Within rev-vdW-DF2, ordered GeS$_{0.5}$Se$_{0.5}$ (Pmn2$_1$) is found to have a ΔH$_f$ of -0.31 eV atom⁻¹.